antiparallel bilayer of WSe2 in AbA BaB stacking, stacking order: bottom → top, anions: uppercase
functional: optB86b-vdW
remark: not checked against measurements
valence band maximum relative to the vacuum above: -5.200 eV
conduction band minimum relative to the vacuum above: -3.854 eV

antiparallel bilayer of WS2 in AbA BaB stacking, stacking order: bottom → top, anions: uppercase
functional: rev-vdW-DF2 with spin-orbit coupling
remark: not checked against measurements
valence band maximum relative to the vacuum above (at Γ): -5.559 eV
share of the valence band maximum on layer 1 from the bottom: 50 %
share of the valence band maximum on layer 2 from the bottom: 50 %
conduction band minimum relative to the vacuum above (at 0.53 of the way from Γ to K): -4.228 eV
share of the conduction band minimum on layer 1 from the bottom: 50 %
share of the conduction band minimum on layer 2 from the bottom: 50 %